Simulation summary

NbV2Ga2 intermetallic, (001)-cut slab, about 10 Å thick ({110} on the underlying tetragonal axes)
functional: HSE
near-Fermi-level density of states (DOS, window half-width ≈ 0.2 eV): 0.365 states/eV per atom
spin polarization near EF: 7.94 %
maximum atom-resolved spin moment: 2.209 μ_B

ScFe6Ge6 (scandium iron germanide) (space group P6/mmm, No. 191), (10-11) surface plane, 3.8 Å film
functional: LDA+SOC
remark: not the ground state
near-Fermi-level density of states (DOS, window half-width ≈ 0.2 eV): 1.069 states/eV per atom
maximum atom-resolved spin moment: 2.122 μ_B
largest orbital moment magnitude on any atom: 0.069 μ_B